At the CCSD(T)//ωB97X-D3(BJ) level, the gas-phase dissociative electron attachment e⁻ + WMe4 → WMe3 + CH3⁻ (remark: not checked against measurements) shows a 0 K thermochemical limit for the reaction of 2.87 eV.
According to r²SCAN-D4//ωB97X-D3(BJ), the gas-phase dissociative ionization e⁻ + SiMe2I → SiMeI⁺ + CH3 + 2 e⁻ (remark: not checked against measurements) has a 0 K thermochemical limit for the reaction of 10.51 eV.
According to ωB97M-V//ωB97X-D3(BJ), the electron-impact fragmentation of SnFBr₂ gas into the cation SnBr₂⁺ and the atomic anion F⁻ (remark: not checked against measurements) has a 0 K thermochemical limit for the reaction of 9.14 eV.
According to PBE0-D3(BJ)//ωB97X-D3(BJ), the gas-phase dissociative ionization e⁻ + TiCp(OH) → TiCp + OH⁺ + 2 e⁻ (remark: not checked against measurements; a ground state's spin is unsure) has a 0 K thermochemical limit for the reaction of 18.31 eV.
At the ωB97M-V//ωB97X-D3(BJ) level, the gas-phase dissociative electron attachment e⁻ + InMe2(NC4H8) → InMe2 + NC4H8⁻ (ligand: pyrrolidino) (remark: not checked against measurements) shows a 0 K thermochemical limit for the reaction of 2.15 eV.
At the CCSD(T)//ωB97X-D3(BJ) level, the gas-phase dissociative ionization e⁻ + GaCl2(NMe2) → GaCl2⁺ + NMe2 + 2 e⁻ (remark: not checked against measurements) shows a 0 K thermochemical limit for the reaction of 11.45 eV.
According to CCSD(T)//ωB97X-D3(BJ), the electron-attachment-induced fragmentation of vapor-phase AuI₂ into AuI⁻ and neutral I (remark: not checked against measurements) has a 0 K thermochemical limit for the reaction of -0.32 eV.
According to B2GP-PLYP-D3(BJ)//ωB97X-D3(BJ), ion-pair dissociation of gaseous AlF into Al⁺ and F⁻ by electron impact (remark: not checked against measurements) has a 0 K thermochemical limit for the reaction of 9.42 eV.
According to PBE0-D3(BJ)//ωB97X-D3(BJ), the gas-phase dissociative electron attachment e⁻ + MeSO3H → SO2(OH)⁻ + CH3 (parent molecule: methanesulfonic acid) (remark: not checked against measurements) has a 0 K thermochemical limit for the reaction of 0.14 eV.
According to ωB97M-V//ωB97X-D3(BJ), the electron-attachment-induced fragmentation of vapor-phase CFClI into CFI⁻ and neutral Cl (remark: not checked against measurements) has a 0 K thermochemical limit for the reaction of 1.13 eV.
According to PBE0-D3(BJ)//ωB97X-D3(BJ), the gas-phase ion-pair formation e⁻ + Se(iPr)Cl → SeCl⁻ + iPr⁺ + e⁻ (remark: not checked against measurements) has a 0 K thermochemical limit for the reaction of 7.51 eV.
At the ωB97M-V//ωB97X-D3(BJ) level, the gas-phase ion-pair formation e⁻ + GaMe(NMe2)2 → GaMe(NMe2)⁺ + NMe2⁻ + e⁻ (remark: not checked against measurements) shows a 0 K thermochemical limit for the reaction of 8.80 eV.
According to r²SCAN-D4//ωB97X-D3(BJ), the electron-attachment-induced fragmentation of vapor-phase WCl(OH) into W(OH)⁻ and neutral Cl (remark: not checked against measurements; a ground state's spin is unsure) has a 0 K thermochemical limit for the reaction of 3.85 eV.
According to B2GP-PLYP-D3(BJ)//ωB97X-D3(BJ), the electron-attachment-induced fragmentation of vapor-phase CrOF into CrF⁻ and neutral O (remark: not checked against measurements; spin-contaminated) has a 0 K thermochemical limit for the reaction of 3.99 eV.
At the ωB97M-V//ωB97X-D3(BJ) level, the electron-impact fragmentation of NiOF gas into the cation NiO⁺ and the atomic anion F⁻ (remark: not checked against measurements) shows a 0 K thermochemical limit for the reaction of 10.25 eV.
According to ωB97M-V//ωB97X-D3(BJ), Ba⁺ production in the gas phase through e⁻ + BaI → Ba⁺ + I + 2e⁻ (remark: not checked against measurements; the neutral has a lower form) has a 0 K thermochemical limit for the reaction of 8.31 eV.